First-principles data

Crystal; Case; Method; Remark; Harmonic wavenumber [cm-1]; Harmonic wavenumber with D in place of H [cm-1]
hydroxylated α-cristobalite SiO2(101) (single silanols, 4.9 OH/nm²); "band of the Si-O stretch of O bonded to Ru and Si (one mode per cell) at the reacting site before the step O-Ru(EtCp)* + N2H4 → O-Ru(NHNH2)* + EtCpH (earlier: Ru(EtCp)(dmpd) binds at O-H and loses dmpd as Hdmpd; dmpd = 2,4-dimethylpentadienyl), computational cell 1.6 nm² in area"; r²SCAN+rVV10; such values missed their lab check in r2SCAN+rVV10; 1017; 1015